Computed values

When a (100)-oriented Ga<sub>2</sub>PtLa surface [Cmcm] (8.7 Å thick layer) is calculated with DFT-PBEsol, the density of states within about 0.2 eV of the Fermi level is 0.687 states/eV per atom.

When CaLaGeSn [C2] is calculated with vdW-DF3-opt2, the density of states within about 0.4 eV of the Fermi level is 0.616 states/eV per atom.

When a neutral gallium-on-scandium antisite in Ga<sub>4</sub>Ti<sub>2</sub>Sc [I4/mmm] (supercell of 28 atoms) is calculated with DFT (LDA), the density of states within about 0.4 eV of the Fermi level is 0.782 states/eV per atom.

We ran hybrid DFT (HSE06) on a (11-20)-oriented AuSrP surface [P-6m2] (4.3 Å thick layer) and found that its computed smallest direct gap is 1.237 eV.

When a hafnium-on-yttrium substitution in a sheet of Y<sub>2</sub>CI<sub>2</sub> (1 out of 14) is calculated with PET-OMat-S+D3(BJ) (machine-learned potential), the substitution energy is 0.25 eV.

We ran N12 on the (0001) surface of Ca3WN3 [P63/m] (12.5 Å film) and found that its density of states within about 0.2 eV of the Fermi level is 0.329 states/eV per atom.

When Al substituting for Cu (site 1 of 2) in Cu3AsS4 [I-42m] (1 in 12) is calculated with DFT (r2SCAN), the substitution energy is -1.14 eV.

We ran DFT-PBEsol on a (001)-oriented rock salt yttrium monosulfide surface [Fm-3m] (8.2 Å thick layer) and found that its surface energy is 0.67 J/m².